diamond cubic Si [Fd-3m], interstitial Zr, net spin 2 μB at charge +2 and 3 μB at charge +1; HSE (remark: the spin is unsure; such barriers missed their lab check, and real ones can be far lower); electron capture barrier from Marcus theory (initial charge state +2): 2.14 eV; Marcus-theory energy barrier to hole capture, initial charge +1: 0.13 eV
β-Ga2O3 [C2/m], interstitial N, net spin 2 μB at charge +1 and 1 μB at charge 0, in a metastable form at charge +1; r²SCAN (remark: such barriers missed their lab check, and real ones can be far lower); electron capture barrier from Marcus theory (initial charge state +1): 0.04 eV